First-principles data

Calculations on a neutral vacancy on the I sublattice (V(I)) (site 1 of 2) in KNa2ScI6 in #146 (periodic cell with 30 atoms) with r2SCAN+D3(BJ) yield a net spin moment of the cell of 1 μB and a largest spin moment on one atom of 0.407 μB.
With PET-OMat-S (machine-learned potential), we obtain for SrMg5In2 in #71 (remark: doubtful: it relaxed to a cell whose proportions differ from the given one's by over 8%) a formation energy of -0.16 eV/atom.
With WC, we obtain for the (010) surface plane of Y2RhSi2 in #12 (4.2 Å thick film) a work function of 2.84 eV.
With vdW-DF-C09, we obtain for MgCd2Hg2O5 in C2/m a density of states within about 0.4 eV of the Fermi level of 0.116 states/eV per atom.
Calculations on the (100) surface of In2BP3 in I-4m2 (7.5 Å film) with HSE06 hybrid DFT yield a computed band gap of 0.52 eV.
With r2SCAN+SOC, we obtain for a Ga-on-Sn substitution (Ga(Sn)) (site 1 of 2) in Au4Ag5InSn2 in #156 (1 of 8 replaced) (remark: doubtful: it includes the strain energy of another functional's geometry) a substitution energy of -0.54 eV.
Calculations on the (101) surface plane of AgTaO3 in #127 (8.0 Å thick film) with r2SCAN meta-GGA yield an electron affinity of 3.99 eV.
Calculations on the neutral Ni self-interstitial (Ni(i)) in Ni2AuInSb in #156 (periodic cell with 45 atoms) with r2SCAN meta-GGA yield a density of states within about 0.4 eV of the Fermi level of 0.429 states/eV per atom.
With DFT (PBEsol), we obtain for the (100) surface plane of HgZn4STe4 in #44 (6.4 Å thick film) a computed smallest direct gap of 1.595 eV.
With optB88-vdW, we obtain for a neutral vacancy on the Zr sublattice (V(Zr)) in MgZr2Al in #123 (supercell size: 36 atoms, reference: pure elements) (remark: doubtful: it includes the strain energy of another functional's geometry) a formation energy of 1.93 eV.
Calculations on the (110) surface plane of TiTcCoSn in #216 (4.3 Å thick film) with r2SCAN meta-GGA (remark: doubtful) yield a mean distance to the nearest neighbour of 2.472 Å, a distance between the film's outermost nuclei of 2.896 Å and a shortest distance between two atoms of 2.379 Å.
With LDA+U, we obtain for MgV2O5 in #63 a computed widest gap near the Fermi level of 2.164 eV and a computed gap between filled and empty levels of 2.164 eV.
Calculations on a neutral O interstitial in CsAgC2 in P42/mmc (32-atom cell, from the pure elements) with SevenNet-0 (machine-learned potential) yield a formation energy of -1.65 eV.
With sX-LDA, we obtain for In4GaAs4Sb in I-4m2 a computed band gap of 0.00 eV.
With PET-MAD-S 1.6 (machine-learned potential), we obtain for Bi substituting for Sb (site 6 of 8) in In3AlSb4 in Cm (1 in 16) a substitution energy of 0.36 eV.
With HSE06 hybrid DFT, we obtain for the (010) surface plane of PbSnSSe in #11 (4.2 Å thick film) an electron affinity of 3.16 eV.
With DFT (PBEsol), we obtain for KInSe in #63 (remark: without LO-TO splitting) a highest zone-center phonon frequency of 187 cm-1.
Calculations on PbBi2Te3Se in #6 with Hartree-Fock (remark: doubtful: it includes the strain energy of another functional's geometry) yield an energy of mixing from PbBi2Te4 and PbBi2Se4 in the R-3m structure of 12.32 meV/atom.
With HSE06 hybrid DFT, we obtain for a Ga-on-Si substitution (Ga(Si)) in Nb5Si3 in #193 (1 of 12 replaced) a substitution energy of 0.71 eV.
With HSE06 hybrid DFT, we obtain for TaTi4WRu6 in Imm2 a density of states within about 0.4 eV of the Fermi level of 0.432 states/eV per atom and an energy of mixing from Ta5WRu6 and Ti5WRu6 in the Immm structure of 31.48 meV/atom.
With r2SCAN+SOC, we obtain for Ta3AlB8 in P6/mmm a density of states within about 0.4 eV of the Fermi level of 0.239 states/eV per atom.
With DFT (PBEsol), we obtain for a F-on-O substitution (F(O)) (1-fold site) in SrFeCr2O8 in #147 (1 of 24 replaced) (remark: doubtful) a substitution energy of -0.80 eV.
Calculations on the (11-20) surface of Ag5Cu in P-3m1 (8.5 Å film) with LDA (VWN) (remark: doubtful: it includes the strain energy of another functional's geometry) yield a surface energy of 1.33 J/m2.
Calculations on Sr2Zn3Ga4Ge in P-4m2 with r2SCAN meta-GGA yield a density of states within about 0.4 eV of the Fermi level of 0.307 states/eV per atom.
Calculations on Ag2PO4 in #70 with r2SCAN meta-GGA (remark: doubtful: it relaxed to a cell whose proportions differ from the given one's by over 8%) yield a formation energy of -1.33 eV/atom.
Calculations on the (100) surface plane of Rb2NaZrOF5 in #107 (6.1 Å thick film) with DFT (PBEsol) yield a surface energy of 0.32 J/m2.
With r2SCAN+D3(BJ), we obtain for the (100) surface plane of Mg2Ga2Al3 in #12 (4.7 Å thick film) (remark: doubtful: it includes the strain energy of another functional's geometry) a surface energy of 1.01 J/m2.
With r2SCAN meta-GGA, we obtain for neutral Sn on the Si site (Sn(Si)) (site 9 of 10) in SnGe3Si10 in #160 (supercell size: 42 atoms, reference: pure elements) a formation energy of 0.36 eV.
Calculations on O substituting for C (site 2 of 8) in Hf3Ta4NbC8 in Cm (1 in 24) with DFT (PBEsol) yield a density of states within about 0.4 eV of the Fermi level of 0.272 states/eV per atom.
Calculations on the (110) surface plane of Sr3In4Ge2 in #12 (4.3 Å thick film) with HSE06 hybrid DFT yield a computed band gap of 0.00 eV.
With r2SCAN meta-GGA, we obtain for Cr2Hf2C3 in #12 a bulk modulus of 228 GPa.
With rVV10, we obtain for Hf2SnS6 in #162 a lowest optical phonon at the zone centre (negative if imaginary) of 40.33 cm⁻¹.